zinc sulphide (ZnS) (F-43m), extrinsic Frank partial, Burgers vector 1/3⟨111⟩, line along ⟨110⟩, fault plane (111), lowest core structure found, dipole array with cores 19 Å apart by r2SCAN (remark: not checked against measurements) => smallest bond angle in the zinc-core dislocation structure 72 degrees, max. bond angle, Zn dislocation core 154 degrees, lower bound of the signed atomic volume change (Voronoi, vs. bulk) at the zinc core -8.8 %, maximum Voronoi volumetric strain of an atom at the Zn core, relative to bulk 8.5 %
boron phosphide (BP) (F-43m), undissociated 60° dislocation, Burgers vector 1/2⟨110⟩, line along ⟨110⟩, glide plane (111), core structure: glide set, with a 5/7 ring and a single period, dipole array with cores 16 Å apart by r2SCAN (remark: not checked against measurements; the cell has little or no gap, so it may not be converged) => smallest bond angle in the boron-core dislocation structure 97 degrees, max. bond angle, B dislocation core 140 degrees
aluminum nitride (AlN) (P63mc), perfect screw dislocation on the (0001) basal plane, Burgers vector 1/3⟨11-20⟩, line along ⟨11-20⟩, core structure: glide set, reconstructed with a double period, dipole array with cores 15 Å apart by r2SCAN (remark: not checked against measurements) => minimum bond angle in the dislocation core 86 degrees, widest bond angle at the dislocation core 132 degrees, (ΔV/V_bulk)_min of the atomic Voronoi cells at the core -8.9 %, max. ΔV/V_bulk of the atomic Voronoi cells at the core 20.6 %
aluminum phosphide (AlP) (F-43m), pure-edge Lomer dislocation with b = a/2⟨110⟩, Burgers vector 1/2⟨110⟩, line along ⟨110⟩, glide plane (001), core structure: 5/7 ring, dipole array with cores 19 Å apart by r2SCAN (remark: not checked against measurements; the crystal between the cell's cores is strongly sheared) => smallest bond angle in the aluminum-core dislocation structure 99 degrees, max. bond angle, Al dislocation core 132 degrees, lower bound of the signed atomic volume change (Voronoi, vs. bulk) at the aluminum core -10.2 %, maximum Voronoi volumetric strain of an atom at the Al core, relative to bulk 23.5 %